compound  case  method  remark  electronic energy of the singlet relative to the septet [eV]
gaseous MoCp⁻  septet, anion of: (cyclopentadienyl)molybdenum  B2GP-PLYP-D3(BJ)//ωB97X-D3(BJ)  the singlet is spin-contaminated, so the true gap may differ much  0.55